Calculated properties

Formula & Space group & Case & Method & Result \\
\hline
Ca2Pd4SnGe3 & C222, no. 21 & substitutional Al on the Ge site (Al_{Ge}) (4-fold site), 1 of 9 replaced & PBEsol & near-Fermi-level density of states (DOS, window half-width ≈ 0.4 eV) 0.465 states/eV per atom \\
Hf6In2N & P-3m1, no. 164 & (0001) surface plane, film 5.1 angstroms in thickness & vdW-DF3-opt2 & near-Fermi-level density of states (DOS, window half-width ≈ 0.2 eV) 1.056 states/eV per atom \\
Al2Ge2O7 & P21/m & neutral O vacancy (site 5 of 5), 44-atom cell & r2SCAN+rVV10 & calculated widest band gap in the vicinity of the Fermi level 2.716 eV; calculated highest occupied to lowest unoccupied eigenvalue gap 2.716 eV \\
Ti5Ru3 & P4/mmm, no. 123 & (110) surface plane, film 8.6 angstroms in thickness & HSE06 & calculated electronic band gap 0.00 eV \\
UIrSi3 & I4mm, no. 107 & - & r2SCAN & near-Fermi-level density of states (DOS, window half-width ≈ 0.4 eV) 0.612 states/eV per atom; near-EF spin polarization 53.96 %; largest local spin magnetic moment μ_spin 2.475 Bohr magnetons \\
Ge3As2P & C2/m, no. 12 & - & r2SCAN+D3(BJ) & calculated minimum direct band gap 0.763 eV \\
Ca2PtAu & P4/mmm, no. 123 & - & r2SCAN & Fermi velocity averaged over the Fermi surface 6.941 10⁵ m/s \\
C14 Laves phase BaMg2 & - & (10-10) surface plane, film 17.0 angstroms in thickness & HSE06 & near-Fermi-level density of states (DOS, window half-width ≈ 0.2 eV) 0.668 states/eV per atom \\